compound & symmetry & functional & result \\
\hline
Zr$_{4}$PdPt$_{3}$ & Pm & DFT-r2SCAN & mean Zr Bader volume 13.8 Å3; mean Pd Bader volume 22.3 Å3; mean Pt Bader volume 25.1 Å3 \\
RhGeTe$_{3}$ & R-3 & r2SCAN+rVV10 & mean Rh Bader volume 17.8 Å3; mean Ge Bader volume 20.3 Å3; mean Te Bader volume 32.0 Å3 \\
LaVSi$_{3}$ & P6$_{3}$/mmc & DFT-r2SCAN & mean La Bader volume 20.0 Å3; mean V Bader volume 11.7 Å3; mean Si Bader volume 19.9 Å3 \\
Sc$_{2}$Pt$_{4}$GaSn & Amm2 & DFT-r2SCAN & mean Sc Bader volume 10.3 Å3; mean Pt Bader volume 22.5 Å3; mean Ga Bader volume 13.2 Å3; mean Sn Bader volume 17.2 Å3 \\
EuCo$_{2}$P$_{2}$ & I4/mmm & DFT-r2SCAN & mean Eu Bader volume 18.2 Å3; mean Co Bader volume 11.3 Å3; mean P Bader volume 18.1 Å3 \\
La4CoNi2 & C2/m & DFT-r2SCAN & mean La Bader volume 28.4 Å3; mean Co Bader volume 21.4 Å3; mean Ni Bader volume 23.5 Å3 \\
TiNiRhIn & I-4m2 & DFT-r2SCAN & mean Ti Bader volume 10.0 Å3; mean Ni Bader volume 14.2 Å3; mean Rh Bader volume 19.1 Å3; mean In Bader volume 15.9 Å3 \\
η-carbide-type W$_{3}$Co$_{3}$N & - & DFT-r2SCAN & mean W Bader volume 14.2 Å3; mean Co Bader volume 10.7 Å3; mean N Bader volume 8.6 Å3 \\